When C2 Si1 Zr1 (R3m, no. 160) (+0.75% uniaxial strain along [0001]) is calculated with DFT (PBEsol), the hole eff. mass (directional harmonic avg.) is 0.759 m₀, the c11 is 285.0 GPa, the c12 is 91.51 GPa, the c13 is 90.76 GPa and the c33 is 357.4 GPa. We ran DFT-LDA on perovskite caesium cadmium fluoride (+2% biaxial strain in the (001) plane) (remark: doubtful) and found that its hole eff. mass (directional harmonic avg.) is 0.945 m₀.